According to DFT-r2SCAN, La3Rh3Si2 in Pnma has a calculated VBM–CBM gap of 0.00 eV.